We ran r²SCAN on Ga$_{12}$ZrSc$_3$ in No. 123 and found that its Sc 3d electron count per atom (filled states) is 2.1, its centre of gravity of the occupied Sc 3d states with respect to the Fermi energy is -2.35 eV, its Zr 4d electron count per atom (filled states) is 3.3, its centre of gravity of the occupied Zr 4d states with respect to the Fermi energy is -2.80 eV, its Ga 4s electron count per atom (filled states) is 1.1 and its centre of gravity of the occupied Ga 4s states with respect to the Fermi energy is -6.54 eV. When ScZn17Al in R3m is calculated with r²SCAN, the Sc 3d electron count per atom (filled states) is 2.4, the centre of gravity of the occupied Sc 3d states with respect to the Fermi energy is -1.58 eV, the Zn 3d electron count per atom (filled states) is 10, the centre of gravity of the occupied Zn 3d states with respect to the Fermi energy is -7.96 eV, the Al 3p electron count per atom (filled states) is 3.3 and the centre of gravity of the occupied Al 3p states with respect to the Fermi energy is -3.56 eV. We ran r²SCAN on Pb2Gd2O7 in Fd-3m and found that its Pb 6s electron count per atom (filled states) is 0.9, its mean energy of the filled lead 6s states measured from the valence band edge is -6.98 eV, its Pb 6p electron count per atom (filled states) is 0.9, its mean energy of the filled lead 6p states measured from the valence band edge is -3.45 eV, its Gd 5d electron count per atom (filled states) is 1.1 and its mean energy of the filled gadolinium 5d states measured from the valence band edge is -2.44 eV. When Rb2Au2Pb in C2/c is calculated with r²SCAN, the Pb 6p electron count per atom (filled states) is 3.0 and the centre of gravity of the occupied Pb 6p states with respect to the Fermi energy is -2.11 eV. When Ga$_2$AgMg$_6$ in No. 12 is calculated with r²SCAN, the Ag 4d electron count per atom (filled states) is 9.9, the centre of gravity of the occupied Ag 4d states with respect to the Fermi energy is -5.52 eV, the Ga 4s electron count per atom (filled states) is 1.7, the centre of gravity of the occupied Ga 4s states with respect to the Fermi energy is -6.34 eV, the Ga 4p electron count per atom (filled states) is 3.6 and the centre of gravity of the occupied Ga 4p states with respect to the Fermi energy is -2.77 eV. We ran r²SCAN on MgTa2B6 in P6/mmm and found that its Ta 5d electron count per atom (filled states) is 3.9, its centre of gravity of the occupied Ta 5d states with respect to the Fermi energy is -4.68 eV, its B 2p electron count per atom (filled states) is 2.7 and its centre of gravity of the occupied B 2p states with respect to the Fermi energy is -5.95 eV. When AuH$_3$SI$_3$ in No. 7 is calculated with r2SCAN+rVV10, the I 5p electron count per atom (filled states) is 5.3 and the centre of gravity of the occupied I 5p states with respect to the Fermi energy is -2.27 eV. When AgCu$_3$ in No. 123 is calculated with r²SCAN, the Cu 3d electron count per atom (filled states) is 9.8, the centre of gravity of the occupied Cu 3d states with respect to the Fermi energy is -2.83 eV, the Ag 4d electron count per atom (filled states) is 9.8 and the centre of gravity of the occupied Ag 4d states with respect to the Fermi energy is -5.25 eV. We ran r2SCAN+rVV10 on ordered Cd$_{0.75}$Zn$_{0.25}$Te in No. 121 and found that its Cd 4d electron count per atom (filled states) is 10, its mean energy of the filled cadmium 4d states measured from the valence band edge is -8.35 eV, its Zn 3d electron count per atom (filled states) is 10, its mean energy of the filled zinc 3d states measured from the valence band edge is -6.75 eV, its Te 5s electron count per atom (filled states) is 1.9 and its mean energy of the filled tellurium 5s states measured from the valence band edge is -10.88 eV. When Ga$_5$ZnSc in No. 123 is calculated with r²SCAN, the Ga 4p electron count per atom (filled states) is 2.1 and the centre of gravity of the occupied Ga 4p states with respect to the Fermi energy is -4.04 eV. We ran r²SCAN on Ti5Sn3O in P63/mcm and found that its Ti 3d electron count per atom (filled states) is 2.9, its centre of gravity of the occupied Ti 3d states with respect to the Fermi energy is -1.69 eV, its Sn 5s electron count per atom (filled states) is 1.4, its centre of gravity of the occupied Sn 5s states with respect to the Fermi energy is -8.24 eV, its Sn 5p electron count per atom (filled states) is 3.1 and its centre of gravity of the occupied Sn 5p states with respect to the Fermi energy is -3.13 eV. When Sc4GeSe3 in I4/mmm is calculated with r²SCAN, the Sc 3d electron count per atom (filled states) is 1.9, the centre of gravity of the occupied Sc 3d states with respect to the Fermi energy is -3.17 eV, the Ge 4s electron count per atom (filled states) is 1.4, the centre of gravity of the occupied Ge 4s states with respect to the Fermi energy is -8.97 eV, the Ge 4p electron count per atom (filled states) is 3.4 and the centre of gravity of the occupied Ge 4p states with respect to the Fermi energy is -2.34 eV. When MgZnGa2 in Pnma is calculated with r²SCAN, the Zn 3d electron count per atom (filled states) is 10, the centre of gravity of the occupied Zn 3d states with respect to the Fermi energy is -7.99 eV, the Ga 4s electron count per atom (filled states) is 1.3, the centre of gravity of the occupied Ga 4s states with respect to the Fermi energy is -6.66 eV, the Ga 4p electron count per atom (filled states) is 2.8 and the centre of gravity of the occupied Ga 4p states with respect to the Fermi energy is -3.79 eV. When InRu$_2$NiSc$_4$ in No. 166 is calculated with r²SCAN, the Sc 3d electron count per atom (filled states) is 1.8, the centre of gravity of the occupied Sc 3d states with respect to the Fermi energy is -2.03 eV, the Ni 3d electron count per atom (filled states) is 8.8, the centre of gravity of the occupied Ni 3d states with respect to the Fermi energy is -2.07 eV, the Ru 4d electron count per atom (filled states) is 7.5 and the centre of gravity of the occupied Ru 4d states with respect to the Fermi energy is -2.06 eV. When cubic double perovskite FeCoLa$_2$O$_6$ is calculated with r2SCAN+U, the Fe 3d electron count per atom (filled states) is 5.6, the mean energy of the filled iron 3d states measured from the valence band edge is -5.50 eV, the O 2p electron count per atom (filled states) is 5.0 and the mean energy of the filled oxygen 2p states measured from the valence band edge is -2.60 eV. When Ti4SnGeN2 in P-6m2 is calculated with r²SCAN, the Ti 3d electron count per atom (filled states) is 2.8, the centre of gravity of the occupied Ti 3d states with respect to the Fermi energy is -2.79 eV, the Sn 5s electron count per atom (filled states) is 1.4, the centre of gravity of the occupied Sn 5s states with respect to the Fermi energy is -8.16 eV, the Sn 5p electron count per atom (filled states) is 2.9 and the centre of gravity of the occupied Sn 5p states with respect to the Fermi energy is -4.13 eV.